r2SCAN+rVV10 with HSE06 band edges run on BaGeSiS4 (P21/m), Si vacancy finished: ZPL energy for electron capture by the -1 charge state = 1.79 eV, structural relaxation energy after a defect of charge -1 captures an electron = 0.80 eV, mean energy of the phonons coupled to electron capture by a center of charge -1 = 30 meV, lower limit on the Huang–Rhys factor for electron capture by a center of charge -1 = 26.5, classical nonradiative multiphonon (NMP) barrier for electron capture in charge state -1 = 0.31 eV, peak photon energy emitted if electron capture by the -1 charge state is radiative = 1.00 eV
r2SCAN with HSE06 band edges run on calcite-type magnesium carbonate, Mg_i defect, defect formation energy minimized over growth conditions (remark: further charges may be stable) finished: defect formation energy of the +2 charge state for E_F at the valence band edge = -1.49 eV, defect formation energy of the +1 charge state for E_F at the valence band edge = 1.76 eV, defect formation energy of the 0 charge state for E_F at the valence band edge = 6.56 eV
r2SCAN with HSE06 band edges run on cubic ordered In0.25Al0.75P (No. 215), v_P defect, defect formation energy minimized over growth conditions finished: defect formation energy of the +3 charge state for E_F at the valence band edge = 1.11 eV, defect formation energy of the +2 charge state for E_F at the valence band edge = 1.53 eV, defect formation energy of the +1 charge state for E_F at the valence band edge = 1.72 eV, defect formation energy of the 0 charge state for E_F at the valence band edge = 3.35 eV, defect formation energy of the -1 charge state for E_F at the valence band edge = 5.13 eV, defect formation energy of the -2 charge state for E_F at the valence band edge = 7.48 eV
r2SCAN+rVV10 run on Ag(AsF6)2 (P-1), (001) surface, ending in F over F and AsF (remark: The electron affinity lies outside the usual range, so it may be wrong) finished: Ag magnetic moment (topmost sites, within atomic spheres) = 0.61 μ_B
r2SCAN with HSE06 band edges run on monoclinic Zn3Mo2O9 (No. 11), O_i defect, defect formation energy minimized over growth conditions finished: defect formation energy of the 0 charge state for E_F at the valence band edge = 2.53 eV, defect formation energy of the -1 charge state for E_F at the valence band edge = 4.61 eV, defect formation energy of the -2 charge state for E_F at the valence band edge = 6.86 eV
DFT (r2SCAN) run on InGaZnO4 (P2/m), Sn on Ga's site next to a vacancy of Zn, an ordered alloy finished: metastable (−/0) CTL above the VBM = 0.23 eV
DFT (r2SCAN) run on AgTiO(AsO4) (C2/c), (100) surface, ending in O over O and AgTiOAs finished: displacement of surface oxygen atoms away from the middle of the slab = -0.02 Å
DFT (r2SCAN) run on anatase TiO2 (I41/amd), vacancy of Ti next to interstitial H (remark: the host may rearrange around v_Ti–H_i(+1)) finished: (3−/+) CTL above the VBM = 0.99 eV
hybrid DFT (HSE06) run on tetragonal Sr2BiGaO6 (001) surface (No. 87), outermost layer BiGaO4, subsurface Sr2O2, from the bulk band edges finished: electron affinity = 5.1 eV
hybrid DFT (HSE06) run on HfO2 (Pca21), Al on Hf's site next to Y on Hf's site (remark: the host may rearrange around Al_Hf–Y_Hf(+1); the host may rearrange around Al_Hf(+1)) finished: binding energy of the complex for Al_Hf (q = +1) + Y_Hf (q = 0) ⇌ (Al_Hf–Y_Hf) (q = +1) (positive means attraction) = 1.37 eV
r2SCAN+rVV10 with HSE06 band edges run on monoclinic antimony trisulfide (No. 12), Cl_S defect, 4i, frac. coords. 0.43 0 0.66, growth conditions minimizing the defect's E_form (remark: further charges may be stable) finished: formation energy (E_F = E_g/2) = 0.36 eV
r2SCAN+rVV10 run on tetragonal ordered Mg0.25Hg0.25Cd0.5S (001) surface (No. 121), outermost layer a half layer of Cd, subsurface 2 S finished: displacement of surface cadmium atoms away from the middle of the slab = -1.20 Å